First-principles data

Fe-Co-Ni compound Fe2Co2Ni (R3m) by DFT (PBE) → a-axis lattice constant 2.509 Å, c 31.04 Å, calculated density 8.486 g/cc, average nearest-neighbour interatomic distance 2.488 Å, shortest bond length from Fe to its first coordination sphere 2.509 Å, maximum first-shell Fe–neighbour separation r_max 2.600 Å